Computed values

With ωB97M-V/SMD//B3LYP-D4 with no outer waters, we obtain for [Ce(H₃SiO₄)₂(H₂O)₆]²⁺ dissolved in water (dodecahedral, singlet, ligand bound by 2 O, protonated at O ×6; ligand, in any protonation state: silicate) a Ce charge in Knizia's intrinsic atomic orbital scheme of 1.41 e, an IAO fragment charge averaged over the H₃SiO₄ ligands of -0.31 e, an IAO charge per coordinated H2O (avg.) of 0.20 e and a highest IAO charge on any H atom of 0.435 e.